Computed values

Ti3Sb [Pm-3m, #221], (311) surface, 12.4 Å thick / r2SCAN meta-GGA / DOS within ~0.2 eV of E_F: 1.129 states/eV per atom
AlLa6Sb2 [P-62m, #189], (10-10) surface, 22.0 Å thick / r2SCAN+D3(BJ) / work function φ: 2.81 eV
Sn3Ti2S6Se4 [C2/m, #12], two-dimensional crystal, 2-layer / HSE03 / work function φ: 6.15 eV
AlB2-type MgB2, zirconium atom occupying a magnesium lattice site, on 1 of 24 sublattice sites / rev-vdW-DF2 (remark: doubtful: it includes the strain energy of another functional's geometry) / substitution energy E_sub: -2.51 eV
Ge6TeS5 [Cm, #8] / DFT (PBEsol) / mean S–neighbor distance (6 nearest neighbors): 2.733 angstrom
Al3NiCoRh [P4mm, #99], (110) surface, 8.2 Å thick / r2SCAN meta-GGA / net magnetic moment μ: 0.06 μB/atom
HfSSe [P21/m] / r2SCAN+D3(BJ) / absorption edge at α = 10 μm⁻¹: 2.004 eV / reflectance at 589 nm: 38.52 % / RI at 589 nm: 4.125 / 589 nm extinction coefficient: 0.758 / RI at 193 nm: 2.387 / 193 nm extinction coefficient: 1.821
Ni2Fe2CoPd2 [Pm] / HSE06 hybrid DFT (remark: doubtful: it includes the strain energy of another functional's geometry) / alloy formation enthalpy from the R3m parent compounds Ni2Fe2Co3 and Ni2Fe2Pd3: -13.61 meV/atom
Al4NiY2Si2 [C2/m, #12] / DFT-LDA / DOS within ~0.4 eV of E_F: 0.336 states/eV per atom
Al3NP2 [P3m1, #156] / r2SCAN meta-GGA / lattice constant a: 3.636 angstrom / lattice parameter c: 17.65 angstrom
Sr3AlO [Pm-3m] / MACE-MPA-0 (machine-learned potential) / compression modulus: 39 GPa
Ga3AlMg4S10 [Cm, #8] / revTPSS / calculated bandgap energy: 1.70 eV
Ga2S2Te [I41md, #109] / r2SCAN meta-GGA / elastic stiffness coefficient c44: 24.20 GPa / Poisson's ratio from the Hill-averaged bulk and shear moduli: 0.200 / polycrystalline longitudinal elastic wave velocity v_l: 3.782 km s⁻¹ / speed of sound (shear waves, polycrystal): 2.315 km s⁻¹ / Θ_D (elastic): 256.9 K
Ni3AsS [Pmc21, #26] / DFT (PBEsol) / cell volume per atom: 13.5 Å³/atom
Al2Ga6P3As5 [Pm, #6], neutral aluminum-on-phosphorus antisite defect (site 1 of 3), simulation box of 32 atoms / WC (remark: doubtful) / total spin moment per cell: 0.075 μB
Pb4MgS5 [Immm, #71], neutral lead vacancy (site 2 of 2), 30-site supercell, all Δμ = 0 relative to the elemental phases / SevenNet-l3i5 (machine-learned potential) / formation energy E_f: 1.27 eV
ZnMgSi2P4 [I-4, #82], indium atom occupying a zinc lattice site, on 1 of 5 sublattice sites / HSE06 hybrid DFT / calculated maximum gap around the Fermi energy: 1.946 eV / calculated E_LUMO − E_HOMO: 0.000 eV
Pt2Nb [Immm, #71], cadmium atom occupying a platinum lattice site, on 1 of 18 sublattice sites / r2SCAN meta-GGA (remark: doubtful) / substitution energy E_sub: 1.28 eV
LaBaTe2 [P4/mmm, #123], sulfur atom occupying a tellurium lattice site (next to 4 Ba and 2 La), on 1 of 16 sublattice sites / r2SCAN+SOC / substitution energy E_sub: -0.66 eV
Mo4Ti [R-3m, #166], (0001) surface, 9.1 Å thick / DFT (PBEsol) / work function φ: 4.01 eV
MnBaAs2O8 [C2/m, #12], (100) surface, 4.0 Å thick / r2SCAN+rVV10 (remark: not the ground state) / maximum atom-resolved spin moment: 1.410 μB
CoFeTaTi [F-43m, #216], (110) surface, 4.2 Å thick / r2SCAN meta-GGA (remark: doubtful) / mean nearest-neighbor separation: 2.404 angstrom / film thickness measured between the outermost atomic centers: 2.196 angstrom / minimum distance between any two atoms: 2.380 angstrom
Hf3Co2Cu3 [P31m], Ir substituting for Co, 1 in 6 / DFT (PBEsol) / DOS within ~0.4 eV of E_F: 0.757 states/eV per atom
Ba3In2P4 [C2/c], As substituting for P (site 1 of 2), 1 in 16 / PET-OMat-S (machine-learned potential) / substitution energy E_sub: -0.13 eV